DFT results

compound  space group  method  result
AlNbO4  Pnc2  revPBE0  softest optical mode frequency at q = 0 (negative if unstable) 145.4 1/cm
polonium(IV) oxide  Fm3̄m  PET-MAD-S 1.6+D3(BJ) (machine-learned potential)  softest optical mode frequency at q = 0 (negative if unstable) -73.78 1/cm
AlGa₂N₂P  Imm2  WC  softest optical mode frequency at q = 0 (negative if unstable) 146.7 1/cm
PdTiHf  P4/nmm  r²SCAN  softest optical mode frequency at q = 0 (negative if unstable) 74.45 1/cm
PbZrP2O8  P-3m1  HSE  softest optical mode frequency at q = 0 (negative if unstable) -75.03 1/cm
Ca3BAsO3  P63/mmc  r²SCAN  softest optical mode frequency at q = 0 (negative if unstable) 81.94 1/cm; average high-frequency dielectric constant 4.744; static refractive index n(0) averaged over directions 2.178; birefringence (ne − no) -0.124
W₂C₃  P6₃/mmc  rVV10  softest optical mode frequency at q = 0 (negative if unstable) -225.1 1/cm
ScYC  P2/m  r²SCAN  softest optical mode frequency at q = 0 (negative if unstable) 123.2 1/cm